Relaxed structures from a DFT study of N on S's site next to Nb on Mo's site in MoS2 (P63/mmc); 2H polytype, at the measured lattice

They can include metastable forms, forms that only their symmetry keeps from distorting, and reference structures, such as a clean host or a free molecule. Many lattices were held, and may come from another functional. Learned potentials proposed many of the starting structures, and made any amorphous part.

A supercell with the defect (23 Mo, 1 N, 1 Nb and 47 S atoms, charge -1, net moment 1 μB), relaxed in r2SCAN:
72
Lattice="0 10.9777 0 9.507 -5.4889 0 -3.169 0 -12.324" pbc="T T T"
S 6.296 -1.84 -10.803
S -1.579 0.908 -10.815
S 1.601 0.921 -10.824
S 4.716 0.856 -10.797
S 6.32 3.649 -10.818
S -0.001 3.674 -10.819
S 3.167 3.672 -10.816
S -1.602 6.391 -10.818
S 4.737 6.437 -10.801
S 1.613 6.455 -10.797
S 0 9.126 -10.825
N 3.199 -1.853 -10.227
Mo 6.346 -3.671 -9.258
Mo -0.001 1.839 -9.27
Mo 3.168 1.843 -9.261
Mo 6.32 1.811 -9.268
Mo -1.595 4.568 -9.266
Mo 1.586 4.589 -9.265
Mo 4.746 4.576 -9.264
Mo -0.019 7.303 -9.264
Mo -1.598 10.05 -9.27
Nb 1.657 -0.964 -9.243
Mo 4.692 -0.984 -9.219
Mo 3.191 7.393 -9.215
S 6.346 -1.841 -7.703
S -1.571 0.903 -7.718
S 1.583 0.947 -7.699
S 4.743 0.898 -7.713
S 6.326 3.646 -7.722
S -0.002 3.667 -7.721
S 3.166 3.674 -7.712
S -1.601 6.392 -7.714
S 1.585 6.413 -7.712
S 4.764 6.395 -7.702
S -0.033 9.125 -7.699
S 3.202 -1.856 -7.518
S 6.339 -3.653 -4.628
S 1.585 -0.906 -4.624
S 4.757 -0.904 -4.624
S 7.925 -0.906 -4.628
S 0.001 1.838 -4.626
S 3.171 1.837 -4.625
S 6.339 1.837 -4.626
S 1.585 4.583 -4.625
S 4.755 4.582 -4.625
S 7.924 4.582 -4.626
S 0.002 7.326 -4.625
S 3.17 7.323 -4.621
Mo 7.924 -4.564 -3.071
Mo 3.173 -1.821 -3.071
Mo 6.341 -1.821 -3.075
Mo 1.586 0.924 -3.07
Mo 4.757 0.923 -3.068
Mo 7.924 0.922 -3.071
Mo 0 3.668 -3.071
Mo 3.171 3.668 -3.071
Mo 6.34 3.667 -3.071
Mo 1.586 6.412 -3.068
Mo 4.757 6.413 -3.069
Mo 0.002 9.156 -3.071
S 6.34 -3.646 -1.515
S 1.587 -0.907 -1.518
S 4.759 -0.909 -1.515
S 7.919 -0.909 -1.516
S 0 1.839 -1.517
S 3.171 1.838 -1.517
S 6.34 1.837 -1.516
S 1.584 4.581 -1.517
S 4.755 4.582 -1.517
S 7.924 4.583 -1.518
S -0.001 7.327 -1.516
S 3.172 7.327 -1.515

A supercell with the defect (23 Mo, 1 N, 1 Nb and 47 S atoms, charge -1, net moment 1 μB), relaxed in HSE06:
72
Lattice="0 10.9777 0 9.507 -5.4889 0 -3.169 0 -12.324" pbc="T T T"
S 6.299 -1.842 -10.787
S -1.578 0.908 -10.799
S 1.601 0.927 -10.809
S 4.715 0.859 -10.782
S 6.32 3.649 -10.801
S -0.002 3.674 -10.802
S 3.167 3.674 -10.801
S -1.604 6.39 -10.803
S 4.739 6.436 -10.785
S 1.61 6.454 -10.781
S -0.005 9.123 -10.81
N 3.199 -1.853 -10.214
Mo 6.347 -3.671 -9.258
Mo -0.002 1.84 -9.27
Mo 3.169 1.846 -9.261
Mo 6.32 1.81 -9.267
Mo -1.596 4.569 -9.266
Mo 1.587 4.59 -9.264
Mo 4.745 4.577 -9.264
Mo -0.021 7.302 -9.265
Mo -1.599 10.051 -9.27
Nb 1.658 -0.963 -9.245
Mo 4.692 -0.984 -9.221
Mo 3.192 7.394 -9.217
S 6.345 -1.842 -7.72
S -1.57 0.903 -7.733
S 1.584 0.949 -7.715
S 4.741 0.897 -7.73
S 6.326 3.647 -7.738
S -0.003 3.668 -7.737
S 3.166 3.675 -7.728
S -1.602 6.392 -7.73
S 1.585 6.415 -7.73
S 4.764 6.397 -7.719
S -0.034 9.124 -7.716
S 3.204 -1.856 -7.536
S 6.34 -3.653 -4.61
S 1.585 -0.906 -4.608
S 4.757 -0.904 -4.608
S 7.925 -0.907 -4.611
S 0.002 1.838 -4.609
S 3.171 1.837 -4.608
S 6.339 1.837 -4.609
S 1.586 4.583 -4.608
S 4.756 4.582 -4.608
S 7.924 4.582 -4.609
S 0.002 7.325 -4.608
S 3.171 7.323 -4.605
Mo 7.924 -4.565 -3.071
Mo 3.173 -1.822 -3.071
Mo 6.341 -1.822 -3.074
Mo 1.586 0.923 -3.07
Mo 4.757 0.923 -3.068
Mo 7.924 0.922 -3.07
Mo 0.001 3.667 -3.07
Mo 3.171 3.667 -3.071
Mo 6.341 3.666 -3.071
Mo 1.587 6.411 -3.068
Mo 4.757 6.412 -3.069
Mo 0.002 9.156 -3.071
S 6.341 -3.647 -1.532
S 1.587 -0.908 -1.533
S 4.759 -0.909 -1.531
S 7.92 -0.909 -1.532
S 0 1.838 -1.532
S 3.171 1.838 -1.532
S 6.341 1.837 -1.532
S 1.585 4.58 -1.532
S 4.755 4.582 -1.533
S 7.924 4.583 -1.534
S 0 7.326 -1.532
S 3.172 7.327 -1.531

A supercell with the defect (23 Mo, 1 N, 1 Nb and 47 S atoms, charge -1, net moment 1 μB), relaxed in PBEsol:
72
Lattice="0 10.9777 0 9.507 -5.4889 0 -3.169 0 -12.324" pbc="T T T"
S 6.299 -1.843 -10.8
S -1.579 0.904 -10.813
S 1.599 0.921 -10.821
S 4.716 0.855 -10.794
S 6.319 3.645 -10.817
S -0.001 3.671 -10.817
S 3.165 3.67 -10.814
S -1.604 6.388 -10.816
S 1.611 6.45 -10.794
S 4.737 6.43 -10.799
S -0.004 9.123 -10.822
N 3.2 -1.857 -10.222
Mo 6.346 -3.674 -9.261
Mo -0.002 1.836 -9.272
Mo 3.165 1.841 -9.262
Mo 6.319 1.808 -9.269
Mo -1.595 4.565 -9.268
Mo 1.584 4.586 -9.266
Mo 4.745 4.573 -9.265
Mo -0.021 7.301 -9.266
Mo -1.6 10.045 -9.271
Nb 1.655 -0.967 -9.243
Mo 4.691 -0.988 -9.223
Mo 3.19 7.391 -9.218
S 6.345 -1.845 -7.709
S -1.572 0.899 -7.724
S 1.581 0.944 -7.704
S 4.741 0.894 -7.719
S 6.325 3.642 -7.727
S -0.003 3.664 -7.726
S 3.164 3.671 -7.717
S -1.602 6.389 -7.72
S 1.584 6.412 -7.718
S 4.763 6.393 -7.708
S -0.035 9.121 -7.704
S 3.202 -1.86 -7.521
S 6.34 -3.65 -4.624
S 1.585 -0.902 -4.62
S 4.756 -0.9 -4.622
S 7.926 -0.903 -4.624
S 0.003 1.841 -4.621
S 3.172 1.841 -4.62
S 6.34 1.841 -4.621
S 1.587 4.587 -4.619
S 4.756 4.585 -4.619
S 7.925 4.585 -4.62
S 0.003 7.329 -4.62
S 3.171 7.326 -4.618
Mo 7.925 -4.562 -3.07
Mo 3.173 -1.818 -3.071
Mo 6.342 -1.818 -3.075
Mo 1.587 0.927 -3.068
Mo 4.758 0.927 -3.068
Mo 7.925 0.926 -3.069
Mo 0.002 3.671 -3.069
Mo 3.172 3.671 -3.068
Mo 6.341 3.67 -3.068
Mo 1.588 6.415 -3.065
Mo 4.758 6.416 -3.068
Mo 0.003 9.159 -3.068
S 6.341 -3.644 -1.52
S 1.589 -0.905 -1.518
S 4.759 -0.906 -1.52
S 7.921 -0.905 -1.52
S 0 1.842 -1.517
S 3.172 1.841 -1.517
S 6.341 1.839 -1.517
S 1.585 4.584 -1.517
S 4.756 4.586 -1.517
S 7.925 4.586 -1.518
S 0 7.33 -1.517
S 3.174 7.332 -1.516

A supercell with the defect (23 Mo, 1 N, 1 Nb and 47 S atoms, charge -1, net moment 1 μB), relaxed in RPBE:
72
Lattice="0 10.9777 0 9.507 -5.4889 0 -3.169 0 -12.324" pbc="T T T"
S 6.299 -1.842 -10.817
S -1.578 0.906 -10.828
S 1.6 0.92 -10.838
S 4.716 0.857 -10.811
S 6.32 3.647 -10.831
S -0.001 3.672 -10.832
S 3.166 3.671 -10.829
S -1.603 6.389 -10.831
S 4.738 6.433 -10.816
S 1.611 6.452 -10.811
S -0.001 9.125 -10.839
N 3.198 -1.855 -10.246
Mo 6.347 -3.673 -9.26
Mo 0 1.837 -9.271
Mo 3.167 1.842 -9.262
Mo 6.319 1.809 -9.268
Mo -1.595 4.566 -9.267
Mo 1.585 4.588 -9.265
Mo 4.746 4.575 -9.265
Mo -0.02 7.302 -9.265
Mo -1.598 10.047 -9.27
Nb 1.654 -0.964 -9.245
Mo 4.694 -0.984 -9.224
Mo 3.191 7.389 -9.219
S 6.345 -1.844 -7.692
S -1.571 0.901 -7.705
S 1.583 0.944 -7.687
S 4.742 0.896 -7.702
S 6.327 3.645 -7.709
S -0.002 3.665 -7.709
S 3.165 3.672 -7.7
S -1.601 6.391 -7.702
S 1.585 6.412 -7.701
S 4.764 6.394 -7.691
S -0.033 9.124 -7.686
S 3.201 -1.857 -7.513
S 6.34 -3.65 -4.639
S 1.585 -0.904 -4.636
S 4.757 -0.902 -4.635
S 7.924 -0.905 -4.639
S 0.001 1.84 -4.637
S 3.172 1.839 -4.637
S 6.339 1.839 -4.638
S 1.585 4.585 -4.637
S 4.756 4.585 -4.637
S 7.924 4.584 -4.638
S 0.002 7.327 -4.637
S 3.171 7.325 -4.633
Mo 7.924 -4.562 -3.069
Mo 3.173 -1.819 -3.069
Mo 6.341 -1.82 -3.072
Mo 1.586 0.926 -3.069
Mo 4.757 0.925 -3.067
Mo 7.924 0.924 -3.069
Mo 0 3.67 -3.069
Mo 3.171 3.67 -3.07
Mo 6.341 3.669 -3.07
Mo 1.587 6.414 -3.067
Mo 4.758 6.415 -3.067
Mo 0.002 9.158 -3.07
S 6.341 -3.644 -1.5
S 1.587 -0.906 -1.504
S 4.76 -0.908 -1.5
S 7.92 -0.907 -1.5
S 0 1.84 -1.502
S 3.171 1.84 -1.503
S 6.34 1.839 -1.502
S 1.585 4.582 -1.503
S 4.755 4.584 -1.503
S 7.924 4.585 -1.504
S 0 7.328 -1.502
S 3.173 7.329 -1.5
